First-principles data

formula & system & functional & result \\
\hline
transition state 3 of the GeF$_{3}$-SnH$_{3}$ + HF$_{2}$⁻ reaction in water (Ge–Sn scission pathway, cluster model of GeSn) & 3 further explicit waters, etchant at 1 mol/L, associative path; at this point: Ge-Sn breaks & ωB97M-V/SMD//B3LYP-D4 & Ge-Sn Wiberg bond order (bond to the leaving group) 0.04; intrinsic atomic orbital charge on the central Ge 1.96 e; intrinsic atomic orbital charge on the leaving Sn -0.14 e \\
the first intermediate in the aqueous cleavage of the Ge-Sn bond of GeH3-SnH3 (a cluster model of GeSn) by HF2⁻ & 3 further explicit waters, etchant at 1 mol/L, direct path with no adduct; at this point: with the bond broken and a new group on the center & ωB97M-V/SMD//B3LYP-D4 & Ge-Sn Wiberg bond order (bond to the leaving group) 0.14; intrinsic atomic orbital charge on the central Ge 0.69 e; intrinsic atomic orbital charge on the leaving Sn 0.09 e; Ge-F Wiberg bond order (new bond) 0.34 \\
first transition structure for hydrolytic scission of the Ge-Sn bond of GeF$_{3}$-SnH$_{3}$, a molecular model of GeSn, in water & 3 further explicit waters, in pure water, associative path; at this point: 2 Ge-O bonds form & ωB97M-V/SMD//B3LYP-D4 & Ge-Sn Wiberg bond order (bond to the leaving group) 0.85; intrinsic atomic orbital charge on the central Ge 1.33 e; intrinsic atomic orbital charge on the leaving Sn 0.62 e \\